Crystal & Symmetry & Case & Functional & Mean screening shift of the O 1s core level [eV] \\
\hline
LiNb13O33 & C2/m & - & r2SCAN & 1.21 \\
AuLaO2 & P2/c & - & r2SCAN & 0.96 \\
Al20Li4O31 & R3 & element: O & r2SCAN & 2.73 \\